Calculated properties

| compound | symmetry | case | method | remark | result |
|---|---|---|---|---|---|
| W2NbAl5 | I4/mmm | - | DFT (PBEsol) | - | lowest Γ-point phonon frequency excluding acoustic modes (imaginary reported as negative) 97.93 1/cm |
| Pt2Al3 | P-3m1 | +2% uniaxial deformation along [11-20] | DFT (r2SCAN) | - | average volume per atom 16 Å³ per atom |
| TiSnS2Se2 | P-3m1 | - | PBEsol+DMFT | - | largest long-lived d-shell local moment in the paramagnetic state 0.000 μB; largest instantaneous d-electron local moment 1.454 μB; ratio of the quasiparticle effective mass to the band mass 1.089 |
| CuHg2AlSe4 | Cm | +2% axial strain along [001] at fixed cross-section | PET-MAD-S 1.6 (machine-learned potential) | - | ΔE vs. the undeformed cell 1.350 meV atom⁻¹; uniaxial stress σ (positive in tension) 0.249 GPa |
| RuCuAl4 | C2/m | - | BEEF-vdW | - | average volume per atom 14 Å³ per atom |
| YSi2 | P6/mmm | -1% uniaxial strain along [0001] | DFT (r2SCAN) | - | average lateral strain 0.211 % |
| V2Cr3 | I4/mmm | - | r²SCAN-L | - | formation energy 0.0 eV atom⁻¹ |
| silver gallium telluride | I-42d | +1% uniaxial deformation along [110] | hybrid DFT (HSE06) | - | average lateral strain -0.317 % |
| Ni2CoCuIn2 | P3m1 | +3% (0001) biaxial strain | DFT (LDA) | - | theoretical bandgap energy 0.0 eV |
| α-tungsten carbide | - | -1.5% uniaxial deformation along [11-20] | DFT (PBEsol) | - | electronic DOS in a window of about ±0.2 eV centered on the Fermi energy 0.143 states/eV per atom; ΔE vs. the undeformed cell 4.655 meV atom⁻¹; uniaxial stress σ (positive in tension) -9.931 GPa |
| BaPbSc4O8 | Pm | - | LAK | doubtful: it includes the strain energy of another functional's geometry | formation energy -3.2 eV atom⁻¹ |
| Hf2ZrVO8 | P-42m | - | DFT (PBEsol) | - | electronic DOS in a window of about ±0.4 eV centered on the Fermi energy 0.226 states/eV per atom; electron spin polarization in an energy window around EF 99.59 %; highest spin magnetic moment among all atomic sites 0.922 μB |
| MnCu7 | I4/mmm | at the lattice parameters of MnPt7 | DFT (PBEsol) | - | net spin moment 0.0 μB/atom |
| TcCuF6 | R-3 | under biaxial strain of +1.5% in the (0001) plane, other dimensions fixed | DFT (r2SCAN) | - | ΔE vs. the undeformed cell 0.416 meV atom⁻¹; average in-plane stress (σxx + σyy)/2 (tensile > 0) 1.043 GPa |
| BaBe2NiB2O6F2 | P-3 | - | PBEsol+SOC | - | highest spin magnetic moment among all atomic sites 1.591 μB; largest absolute orbital contribution to an atom's magnetic moment 0.132 μB |
| TiBi | P2_13 | at the lattice parameters of ZrBi | HSE12 | - | electronic DOS in a window of about ±0.2 eV centered on the Fermi energy 0.432 states/eV per atom; Hill-averaged shear modulus GH 9.80 GPa; modulus of elasticity (Hill average) 27.58 GPa; C11 82.55 GPa; C12 33.43 GPa; C44 4.70 GPa |